Compound & Method & Remark & Static dielectric constant \\
\hline
amorphous tin aluminum indium zinc oxide (Sn$_{0.79}$Al$_{0.07}$In$_{0.07}$Zn$_{0.07}$O$_{1.86}$) & DFT (r2SCAN) & a learned potential made the glass & 14.717 \\
amorphous Nb61Si39 oxide & DFT (r2SCAN) & a learned potential made the glass & 12.117 \\
amorphous aluminum phosphorus oxide (P/(Al+P) = 0.26) & DFT (r2SCAN) & a learned potential made the glass & 6.834 \\
amorphous Hf55Y40Ba5 oxide & DFT (r2SCAN) & a learned potential made the glass & 17.803 \\
amorphous Hf62Si38 oxide & DFT (r2SCAN) & a learned potential made the glass & 12.541 \\
amorphous HfSiSrON (23.6 at.% Hf, 11.6 at.% Si, 2.3 at.% Sr, 41.9 at.% O and 20.6 at.% N) & DFT (r2SCAN) & a learned potential made the glass & 15.271 \\
amorphous silicon boron germanium oxide (B/(Si+B+Ge) = 0.17, Ge/(Si+B+Ge) = 0.09) & DFT (r2SCAN) & a learned potential made the glass & 3.861 \\
amorphous indium silicon tin magnesium oxide (Si/(In+Si+Sn+Mg) = 0.24, Sn/(In+Si+Sn+Mg) = 0.23, Mg/(In+Si+Sn+Mg) = 0.12) & DFT (r2SCAN) & a learned potential made the glass & 12.760 \\
amorphous hafnium aluminum oxide (Hf$_{0.77}$Al$_{0.23}$O$_{1.885}$) & DFT (r2SCAN) & a learned potential made the glass & 17.145 \\
amorphous titanium silicon oxide (Ti$_{0.53}$Si$_{0.47}$O$_{2}$) & DFT (r2SCAN) & a learned potential made the glass & 9.746 \\
amorphous Se-Ge-In (23 at.% Ge and 12 at.% In, balance Se) & DFT (r2SCAN) & a learned potential made the glass & 10.265 \\
amorphous Si37Ti32Nb31 oxide & DFT (r2SCAN) & a learned potential made the glass & 15.049 \\
amorphous lanthanum zirconium titanium oxide (Zr/(La+Zr+Ti) = 0.31, Ti/(La+Zr+Ti) = 0.29) & DFT (r2SCAN) & a learned potential made the glass & 23.973 \\
amorphous aluminum tantalum oxide (Ta/(Al+Ta) = 0.3) & DFT (r2SCAN) & a learned potential made the glass & 11.171 \\
amorphous aluminum indium tin oxide (In/(Al+In+Sn) = 0.36, Sn/(Al+In+Sn) = 0.26) & DFT (r2SCAN) & a learned potential made the glass & 12.638 \\
amorphous Si9Se91 & DFT (r2SCAN) & a learned potential made the glass & 8.138 \\
amorphous hafnium lanthanum niobium zirconium oxide (La/(Hf+La+Nb+Zr) = 0.24, Nb/(Hf+La+Nb+Zr) = 0.2, Zr/(Hf+La+Nb+Zr) = 0.05) & DFT (r2SCAN) & a learned potential made the glass & 19.653 \\
amorphous yttrium tantalum aluminum oxide (Ta/(Y+Ta+Al) = 0.34, Al/(Y+Ta+Al) = 0.16) & DFT (r2SCAN) & a learned potential made the glass & 17.462 \\
amorphous Al62Zr38 oxide & DFT (r2SCAN) & a learned potential made the glass & 13.860 \\
amorphous SiCaON (24.3 at.% Si, 14.9 at.% Ca, 55.3 at.% O and 5.5 at.% N) & DFT (r2SCAN) & a learned potential made the glass & 8.328 \\
amorphous Si77N13H10 at 2.228 g/cm³ & DFT (r2SCAN) & a learned potential made the glass & 12.105 \\
amorphous aluminum silicon hafnium lanthanum oxide (Si/(Al+Si+Hf+La) = 0.2, Hf/(Al+Si+Hf+La) = 0.18, La/(Al+Si+Hf+La) = 0.12) & DFT (r2SCAN) & a learned potential made the glass & 11.812 \\
amorphous Nb59Ta41 oxide & DFT (r2SCAN) & a learned potential made the glass & 21.917 \\
amorphous niobium gallium tantalum oxide (Ga/(Nb+Ga+Ta) = 0.19, Ta/(Nb+Ga+Ta) = 0.1) & DFT (r2SCAN) & a learned potential made the glass & 21.707 \\